{"formula": "CuTl3As2Se2", "sg": "P-4m2", "xc": "PET-OMat-S (machine-learned potential)", "lowest optical phonon frequency at Γ (imaginary shown as negative) [1/cm]": 25.71, "mean phonon thermal conductivity κ_ph at a temperature of 300 K [W/mK]": 2.781, "lattice thermal conductivity κ_⊥ (normal to c) at 300 K [W/mK]": 2.972, "lattice thermal conductivity in the c direction at 300 K [W/mK]": 2.398, "orientation-averaged phonon thermal conductivity at 300 K for isotopically pure material [W/mK]": 2.787}
{"formula": "NaLiCdTiO4", "sg": "I-4", "case": "-3% biaxial strain in the (001) plane", "xc": "DFT-PBEsol", "lowest optical phonon frequency at Γ (imaginary shown as negative) [1/cm]": 128.1, "⟨ε_∞⟩": 3.637, "isotropically averaged refractive index n(λ → ∞)": 1.907, "birefringence (n_e − n_o)": 0.100}
{"formula": "Zr3In2Si", "sg": "P4/mmm", "xc": "PET-OMat-S (machine-learned potential)", "lowest optical phonon frequency at Γ (imaginary shown as negative) [1/cm]": 59.90}
{"formula": "Pb2CdS3", "sg": "Immm", "case": "+4.5% biaxial strain in the (001) plane", "xc": "PET-MAD-S 1.6 (machine-learned potential)", "lowest optical phonon frequency at Γ (imaginary shown as negative) [1/cm]": -82.97}
{"formula": "Na3InP2O8", "sg": "C2/m", "xc": "DFT-PBEsol", "lowest optical phonon frequency at Γ (imaginary shown as negative) [1/cm]": 54.39, "⟨ε_∞⟩": 2.821, "isotropically averaged refractive index n(λ → ∞)": 1.680}
{"formula": "InAl2P2Sb", "sg": "Cm", "case": "-1.2% uniaxial strain along [100]", "xc": "DFT-PBEsol", "lowest optical phonon frequency at Γ (imaginary shown as negative) [1/cm]": 62.92, "mean phonon thermal conductivity κ_ph at a temperature of 300 K [W/mK]": 18.31, "orientation-averaged phonon thermal conductivity at 300 K for isotopically pure material [W/mK]": 18.43}
{"formula": "PdNiGe", "sg": "P4/nmm", "xc": "DFT-HSE06", "lowest optical phonon frequency at Γ (imaginary shown as negative) [1/cm]": 105.8}
{"formula": "ScInN2", "sg": "I41/amd", "xc": "PET-MAD-S 1.6 (machine-learned potential)", "lowest optical phonon frequency at Γ (imaginary shown as negative) [1/cm]": 150.1, "mean phonon thermal conductivity κ_ph at a temperature of 300 K [W/mK]": 14.03, "lattice thermal conductivity κ_⊥ (normal to c) at 300 K [W/mK]": 14.25, "lattice thermal conductivity in the c direction at 300 K [W/mK]": 13.61, "orientation-averaged phonon thermal conductivity at 300 K for isotopically pure material [W/mK]": 14.04}
{"formula": "Zr2V3Ir", "sg": "R-3m", "xc": "DFT-PBEsol", "lowest optical phonon frequency at Γ (imaginary shown as negative) [1/cm]": 147.7}
{"formula": "Sc2HfCu", "sg": "P4/mmm", "xc": "PET-OMat-S (machine-learned potential)", "lowest optical phonon frequency at Γ (imaginary shown as negative) [1/cm]": 103.3}
{"formula": "BaFe2Si2N", "sg": "I4/mmm", "xc": "MACE-MPA-0 (machine-learned potential)", "lowest optical phonon frequency at Γ (imaginary shown as negative) [1/cm]": 113.0}
{"formula": "L10 manganese aluminum", "xc": "AM05", "lowest optical phonon frequency at Γ (imaginary shown as negative) [1/cm]": 306.6}
{"formula": "BaRuPb2O6", "sg": "R-3", "case": "on the lattice of CaRuPb2O6", "xc": "DFT-PBEsol", "remark": "doubtful", "lowest optical phonon frequency at Γ (imaginary shown as negative) [1/cm]": 80.02}
{"formula": "TaTi2SiC4", "sg": "P3m1", "case": "-1.6% uniaxial strain along [0001]", "xc": "DFT-HSE06", "lowest optical phonon frequency at Γ (imaginary shown as negative) [1/cm]": 86.08}
{"formula": "MgNbZnNi", "sg": "F-43m", "xc": "DFT (LDA)", "lowest optical phonon frequency at Γ (imaginary shown as negative) [1/cm]": 127.5}
{"formula": "CaCuN", "sg": "P42/mmc", "xc": "MACE-MPA-0 (machine-learned potential)", "lowest optical phonon frequency at Γ (imaginary shown as negative) [1/cm]": 86.12}